First-principles data

formula  case  functional  remark  initial-state contribution to the Cr 2p3/2 core-level shift relative to Cr bonded to 2 O and 2 Cl in gas-phase CrO$_2$Cl$_2$ [eV]
α-cristobalite SiO2(101) with 4.9 single silanols per nm²  Cr atom (in CrHO3; bonded to 3 O, and to O of the surface) of the adsorbed product of the step O-CrO2Cl* + H2O → O-CrO2(OH)* + HCl (earlier: CrO2Cl2 binds at O-H and loses Cl as HCl), coverage 0.61 per nm²  r2SCAN ΔSCF on r2SCAN+rVV10 geometries  not checked against measurements; the product may have lower forms; less sure for a transition metal in a compound  -0.37